With r2SCAN, we obtain for RhMg4Ca in Pmma an elastic constant C11 of 58.1 GPa, an elastic constant C12 of 36.1 GPa, an elastic constant C13 of 29.4 GPa, an elastic constant C22 of 69.0 GPa, an elastic constant C23 of 31.3 GPa and an elastic constant C33 of 67.2 GPa. With r2SCAN, we obtain for Nd4N2Se3 in C2/c an elastic constant C46 of -10.1 GPa. Calculations on Mo3TaSe2S6 in Pmm2 with r2SCAN+rVV10 yield an elastic constant C11 of 215 GPa, an elastic constant C12 of 10.4 GPa, an elastic constant C13 of 54.5 GPa, an elastic constant C22 of 54.0 GPa, an elastic constant C23 of 10.8 GPa and an elastic constant C33 of 212 GPa. With r2SCAN, we obtain for CrHfSi in Pnma an elastic constant C44 of 120 GPa, an elastic constant C55 of 98.0 GPa and an elastic constant C66 of 136 GPa. Calculations on TaRu2P in Pnma with r2SCAN yield an elastic constant C44 of 135 GPa, an elastic constant C55 of 150 GPa and an elastic constant C66 of 205 GPa. With r2SCAN+rVV10, we obtain for AuSr2P in P21/m an elastic constant C46 of -5.7 GPa. Calculations on Al5NiSc in P4/mmm with r2SCAN yield an elastic constant C11 of 235 GPa, an elastic constant C12 of 27.0 GPa, an elastic constant C13 of 51.8 GPa, an elastic constant C33 of 222 GPa, an elastic constant C44 of 65.7 GPa and an elastic constant C66 of 72.2 GPa. With r2SCAN, we obtain for NbHf3C4 in Cmmm an elastic constant C44 of 198 GPa, an elastic constant C55 of 222 GPa and an elastic constant C66 of 198 GPa.